Calculated properties

N on O's site near the interface of amorphous Al2O3 on amorphous InGaZn4O7, 2.2 Å into the amorphous InGaZn4O7 from interface 1, at a site bonded to 4 Zn by HSE06 (remark: one site in one model) → total spin magnetization in charge state 0 1 μB, nearest-neighbor distance of the N atom, to Zn, charge state 0 1.931 Å, intrinsic atomic orbital (IAO) partial charge of N in charge state 0 -1.39 e, maximum Hirshfeld spin moment on a single atom (N), charge state 0 0.69 μB
W(001)/Hf0.5Zr0.5O2 (orthorhombic)/W(001) + 6.0 O/nm², W atom (bonded to 1 N at 1.93 Å, 1 O at 2.03 Å and 6 W at 2.57 to 3.47 Å; bonded to the added N; in the electrode's outer plane that the polarization points towards) at N on O's site (in the electrode's outer plane that the polarization points towards) in a stack by LAK ΔSCF on r2SCAN geometries (remark: atoms' shifts narrowly missed their lab check; one small model of the interface; the stack has a lower, rebuilt form; includes a wider rearrangement of the stack; atoms move off their sites) → W 4f7/2 core-electron binding energy (CEBE) from the Fermi level, with one-line calibration to experiment 31.43 eV, W 4f XPS chemical shift from the mean line of the electrode interior in the defect-free stack 0.39 eV
non-crystalline In–Ga–Zn oxide with [In]:[Ga]:[Zn] = 1:2:1, In atom (bonded to 4 O; 3.86 Å from the defect) at an O vacancy (charge 0; the missing O was bonded to 1 In and 2 Ga; nearest metals Ga at 1.5 Å, Ga at 1.8 Å, In at 2.9 Å, In at 2.9 Å and Zn at 3.2 Å) by LAK on r2SCAN geometries (remark: such values missed their lab check, which had only other elements; a learned potential made the glass) → QCC C_Q for In-115 190 MHz
protolytic elimination of HCl from Ta(CH3)3Cl2 + CH3CH2OH to form Ta(CH3CH2O)(CH3)3Cl in the gas phase by r2SCAN-D4//ωB97X-D3(BJ) (remark: the same calculation in ωB97M-V missed its lab check on transition metals' reaction enthalpies) → ΔH_rxn at 298 K -16.8 kJ/mol
WC in P-6m2, hexagonal, freestanding (0001) thin film (t = 0.71 nm), 5 atomic layers, W-terminated on both sides, ordered O adlayer of 6.8 atoms/nm² on the top surface by PBEsol + non-self-consistent spin-orbit coupling on rescaled r2SCAN geometries → density of states at the Fermi energy per conductor atom 0.314 states/(eV atom)
2H-MoS2, P_S-v_Mo associate, 2H stacking, cell parameters taken from experiment, defect charge -3 by r2SCAN → avg. Bader charge (2 S sites, 3.9 Å from defect center) -0.69 e, avg. Bader charge (2 Mo sites, 4.1 Å from defect center) 1.29 e
diamond cubic Si in Fd-3m, Bi on Si's site next to a vacancy of Si, in its lowest form at each charge by r2SCAN (remark: the spin is unsure) → relaxation volume in charge state 0 1.7 Å³, biaxial strain coefficient of the defect formation energy ((001) plane, tensile positive), lowest value over all orientations, charge state 0 -34 meV/%, biaxial strain coefficient of the defect formation energy ((001) plane, tensile positive), highest value over all orientations, charge state 0 -2 meV/%, dE_f/dε for uniaxial stress ∥ [110] (ε > 0 in tension, q = 0, min. over orientations) -36 meV/%, maximum ∂E_form/∂ε over orientations, uniaxial tension along [110] with lateral relaxation, charge state 0 13 meV/%
wurtzite GaN in P63mc, Zn on Ga's site next to interstitial F, charge 0, C1 symmetry by RPBE at r2SCAN's lattice (remark: the structure may be metastable in r2SCAN) → F-N bond distance at the defect in the 72-site cell with one k-point 1.545 Å
the reaction CH3OH* → CH3O* + H* on Rh(111) precovered with 1.3 acac per nm², 1.57 nm² cell, acac: acetylacetonate by RPBE//rev-vdW-DF2 (remark: not checked against measurements) → surface reaction energy ΔE, each adsorbate in its own cell 0.24 eV
Ti in P6_3/mmc, hexagonal, Au_Ti at the (0001) I2 stacking fault by r2SCAN (remark: this method probably overstates the magnetism) → magnetic moment of Au at the site nearest the fault plane 0.00 μB
W in Pm-3n, cubic, interstitial I (I_i) diffusion by r2SCAN+rVV10 + harmonic transition-state theory on rescaled r2SCAN geometries and vibrations (remark: not checked against measurements; the small cell strains the interstitial, raising its energy; the small cell strains the saddle, raising its energy; most of the impurity would be trapped at vacancies, so a measured diffusivity would be lower) → log₁₀ D (D in m²/s) at 100 °C -17.5, log₁₀ D (D in m²/s) at 400 °C -12.8, log₁₀ D (D in m²/s) at 800 °C -10.7, diffusion Ea (local Arrhenius slope, 400 °C) 0.77 eV, base-10 logarithm of the Arrhenius prefactor for diffusion in m²/s at 400 °C -7.0
Al(N(CH3)2)(EtCp) adsorbed on Al-terminated NiAl(100) by rev-vdW-DF2 (remark: an adsorbate's ring lies on the surface, and has nearly left its metal) → minimum Al-Al bond length between adsorbate and surface 2.54 Å, shortest C-Al distance (adsorbate C, surface Al) 2.02 Å, shortest N-Al distance (adsorbate N, surface Al) 2.02 Å, length of the longest C-C bond within the adsorbed species 1.57 Å, Al–C bond length in the adsorbate 1.97 Å, Al–N bond length in the adsorbate 1.97 Å
reaction Co(iPr-amd)2(g) + 12 Zn(C2H5)2(g) → Co(s) + 12 Zn(g) + 30 C2H4(g) + 4 HCN(g) + 15 H2(g), iPr-amd: N,N'-diisopropylacetamidinate by optB88-vdW//rev-vdW-DF2 (remark: this method missed its lab check, putting depositions too far uphill) → electronic contribution to the reaction energy 35.13 eV, Gibbs reaction energy at 200 °C, all gases at 1 bar each -0.06 eV, Gibbs reaction energy at 300 °C, all gases at 1 bar each -6.37 eV, Gibbs reaction energy at 400 °C, all gases at 1 bar each -12.66 eV
amorphous gallium zinc oxide with an atomic Ga:Zn ratio of 2:1, O atom (bonded to 2 Ga and 1 Zn; 3.84 Å from the defect) at an O vacancy holding two H (charge +2; as one H on metal and a hydroxyl; the missing O was bonded to 2 Ga and 2 Zn; nearest metals Ga at 1.9 Å, Zn at 1.9 Å, Ga at 2.4 Å, Zn at 2.5 Å and Zn at 3.3 Å) by r2SCAN (remark: such values missed their lab check; a learned potential made the glass; the sign means little, as η is near 1) → ¹⁷O quadrupolar coupling constant C_Q 4.69 MHz, electric field gradient asymmetry parameter 0.90
one additional S atom incorporated in an amorphous Ta2N matrix, in one cell, at the highest saddle of the easiest endless path, with nearby atoms Ta 2.35, Ta 2.40, Ta 2.41, Ta 2.44, Ta 2.60, N 2.68, Ta 2.68 Å away, without zero-point energy by PBEsol on rescaled r2SCAN geometries (remark: not checked against measurements; an unconverged hop may be higher; for H in metallic glasses such barriers are mostly above the measured ones; a learned potential made the glass) → activation energy Qp for permeation from gaseous triplet S2 on a per-atom basis 0.67 eV
gaseous Ni(dmae)2, name: bis(2-dimethylaminoethoxo)nickel by r2SCAN-D4//ωB97X-D3(BJ) (remark: not checked against measurements) → IP_vert 5.93 eV, IP_ad 5.73 eV, EA (adiabatic) -0.02 eV, anion VDE 0.50 eV
monoclinic Ga2O3, N_O-S_O associate, most stable geometry for each charge state by r2SCAN (remark: not checked against measurements) → lowest eigenvalue of the elastic dipole tensor in charge state +1, with the Fermi level at the VBM (positive for lattice expansion) 4.9 eV, median eigenvalue of Pij for q = +1 and EF = Ev (positive = lattice expansion) 17.3 eV, elastic dipole tensor, max. principal value (q = +1, EF at VBM, > 0 for expansion) 17.7 eV
(22-43)[1-100] STGB in hcp Zr by r2SCAN (remark: not checked against measurements) → bulk W_sep on the GB planes 3.71 J m⁻²
third intermediate in the aqueous cleavage of the Si-H bond of SiH2(NH2)-H (a cluster model of hydrogen-rich nitride or polysilazane) by HF2⁻, 3 further explicit waters, etchant at 1 mol/L, associative path; at this point: with the bond broken and a new group on the center by B3LYP-D4/C-PCM → internuclear distance of the scissile Si–H bond to the leaving group 3.626 Å
unpassivated Si0.5Ge0.5(100), p(2×2) buckled-dimer reconstruction, etch step SF6(g) → 2 F (each on 1 Si) + SF4 (on 1 Ge), where the SF4 is held only through its F, with no bond from its S to the surface (SF6 breaking its S-F bond), 1.22 nm² surface cell by r2SCAN+rVV10 (remark: its k-points omit Γ, so the gap may be too wide; one random arrangement of the alloy) → vacuum-referenced highest occupied eigenvalue of the slab prior to the step -5.29 eV, energy of the lowest unoccupied state of the initial slab, referenced to vacuum -4.72 eV
bare Cu(111), surface Cu atom (bonded to 9 Cu, and to B and Cl of the adsorbate; 0.1 Å above the adsorbate-free surface's top heavy atom) beside the adsorbed product of the step BCl3 → BCl2* + Cl*, coverage 1.14 per nm² by PBEsol ΔSCF on r2SCAN+rVV10 geometries (remark: its lab check passed, but had no case like this; the product may have lower forms) → Cu 2p3/2 core-level binding energy (CLBE, Fermi-level reference, aligned to one measured peak) 932.70 eV, XPS chemical shift of Cu 2p3/2 from the substrate component -0.11 eV
amorphous InGaZnO4 with 6.9 OH groups/nm², C atom (bonded to 3 H and N; one of 6 alike) of intact adsorbed In(NMe2)3, adsorbate coverage of 0.86 per nm² by HSE06 ΔSCF on r2SCAN+rVV10 geometries (remark: not checked against measurements; one small patch, and a learned potential made the glass; the surface is metastable, as it has a lower form) → core-level C 1s binding-energy shift (relative to C bonded to 3 H and N in gaseous In(NMe2)3) -0.23 eV
vacant Si site near the boundary between Si3N4 and a Si(001) substrate, 3.8 Å deep on the Si side of interface 1, 4 Si bonds at the site by HISS (remark: one site in one model; a metastable level in HSE06; the defect moves or rebonds away from this site; includes a wider rearrangement of the stack; the carrier is trapped on other atoms nearby; not converged with the cell's size; the same calculation in HSE06 missed its lab check) → trap energy ET − EV for the +1/0 transition, referenced to the Si valence band 0.04 eV
AlBrI2 at Al-terminated ZrAl3(110) (D0₂₃ phase) by rev-vdW-DF2 (remark: this method missed its lab check; some starts fell apart, so it may be short-lived) → adsorption energy ΔE_ads (exothermic negative) -2.58 eV, formation energy taking Al(s), HBr(g), HI(g) and H2(g) as the reference states -5.38 eV
clean (100) surface of germanium with buckled dimers in a p(2×2) arrangement, one impact of a neutral 50 eV Ar atom, arriving at 90° to the surface plane, directed at a point 0.1 Å from the highest germanium atom, line of approach 0.10 Å from top Ge and 1.87 Å from Ge 1.6 Å down from the top, target at 0 K, depths beneath the host's outermost atom, negative toward the vacuum by r2SCAN molecular dynamics (remark: one trajectory, not a mean) → distance from the projectile to the nearest atom at 33.7 fs 3.05 Å, distance from the projectile to the nearest atom at 47.5 fs 3.77 Å, distance from the projectile to the nearest atom at 62 fs 4.30 Å
aqueous HF + H3O⁺ etch step on an oxidized Ge nitride surface (cluster GeF3-NHGe(OH)3, Ge-N bond broken), microsolvated by 3 additional H2O, c(preassociated etchant) = 1 mol/L, associative path by r2SCAN-D4/SMD//B3LYP-D4 (remark: this method missed its lab check; no saddle was found, so a constrained structure stands in for it) → Gibbs free energy change at 25 °C on going from the separated reactants to transition state 4 (breaking of the Ge-N bond) -22.6 kJ/mol
monoclinic HfO2 in P21/c, Y on Hf's site next to a vacancy of O, charge +1, on the O site with 3 Hf at 2.04 to 2.14 Å by r2SCAN (remark: such values missed their lab check) → O 1s binding energy shift relative to defect-free bulk in the initial-state approximation (single atom 4.5 Å from the defect centre) 0.46 eV, O 1s binding energy shift relative to defect-free bulk in the initial-state approximation (single atom 4.7 Å from the defect centre) 0.33 eV, O 1s binding energy shift relative to defect-free bulk in the initial-state approximation (single atom 5.1 Å from the defect centre) 0.66 eV
amorphous GeS2, one N2 molecule, at one cell's lowest site, centred 3.3 Å from the nearest atom of the undisturbed glass, closest contact N to Ge 2.98 Å by r2SCAN on r2SCAN+rVV10 geometries (remark: not checked against measurements; a learned potential made the glass) → solution energy (relative to the free gas, negative if bound) 0.04 eV
MgZnO2 in Pmc21, Sn on Mg's site, an ordered alloy by HSE06 (remark: a further charge may be stable) → maximum stable charge state, q_max 2 e, lowest thermodynamically stable charge state 0.00 e
glassy Ta3N5, reaction Ta-N + H2 → Ta-H + H-N of one molecule with one Ta-N bond, reaction at one typical 2.15 Å bond, where the attacked Ta has 6 N ligands and the departing N binds 4 Ta at 77°, 103° and 163° to that bond by PBE0-D3(BJ) on r2SCAN+rVV10 geometries (remark: the same calculation in r2SCAN+rVV10 missed its lab check on reaction energies; a learned potential made the glass; the search is unsure in glasses with a metal; the attacked bond doesn't fully break) → reaction energy relative to the gas-phase molecule and the pristine glass (negative = exothermic) 0.34 eV
rock-salt MgO, Na_Mg-H_i associate, charge -1, spin 1/2, about C3v symmetry, nucleus: Mg with 6 O at 2.05 to 2.11 Å, 3.55 Å from the atom with the most spin, mean of 3 alike by HSE06 (remark: this charge is never the stable one; the isotropic part lacks core polarization) → principal value of A(²⁵Mg) with the lowest magnitude -0.34 MHz, ²⁵Mg HFC principal component Aii (middle in magnitude) -0.44 MHz, largest-magnitude principal value of the ²⁵Mg hyperfine tensor -0.80 MHz
NbB2 in P6/mmm, hexagonal, vacancy-mediated migration of Os, Nb-site substitutional–vacancy pair, vacancy also on the Nb site by r2SCAN (remark: this method missed its lab check; the ideal crystal is unstable in this method) → extrinsic diffusion activation energy (fixed vacancy concentration) 4.52 eV